BaPd2Sb2 in P4/nmm, 121Sb Mössbauer spectroscopy | r²SCAN | average Mössbauer isomer shift (IS) referenced to InSb 0.10 mm/s
CaSb2O(PO4)2 in Pnma, 121Sb Mössbauer spectroscopy | r²SCAN | average Mössbauer isomer shift (IS) referenced to InSb -10.30 mm/s
AuSb2Se in Pmmm, 121Sb Mössbauer spectroscopy | r²SCAN | average Mössbauer isomer shift (IS) referenced to InSb -3.82 mm/s
Y8Sb3Te4 in C2/m, 121Sb Mössbauer spectroscopy | r2SCAN+rVV10 | average Mössbauer isomer shift (IS) referenced to InSb 1.64 mm/s
GaAl2Sb3 in Cc, 121Sb Mössbauer spectrum | r2SCAN+rVV10 | average Mössbauer isomer shift (IS) referenced to InSb 1.23 mm/s
K2SrMgSb2 in Pmc21, 121Sb Mössbauer spectrum | r2SCAN+rVV10 | average Mössbauer isomer shift (IS) referenced to InSb 1.34 mm/s
YSc4Sb5 in Immm, 121Sb Mössbauer spectroscopy | r2SCAN+rVV10 | average Mössbauer isomer shift (IS) referenced to InSb 1.32 mm/s
Ru9Zn7Sb8 in Fm-3m, 121Sb Mössbauer spectroscopy | r²SCAN | average Mössbauer isomer shift (IS) referenced to InSb 1.59 mm/s